Calculated properties

We ran PET-MAD-S 1.6 (machine-learned potential) on In$_5$Ga$_3$N$_4$As$_4$ (R3m) and found that its cell volume per atom is 19.6 Å³ per atom.
When In$_6$TaVO$_8$ (Pmm2) (biaxial ε$_∥$ = +1.6%, (001) plane) is calculated with DFT-PBEsol, the cell volume per atom is 18.7 Å³ per atom.
We ran r²SCAN+rVV10 on HfCuGe (P6$_3$/mmc) and found that its cell volume per atom is 15.7 Å³ per atom.
We ran DFT (LDA) on TiTa$_2$VS$_8$ (P2/m) (remark: doubtful) and found that its cell volume per atom is 17.2 Å³ per atom.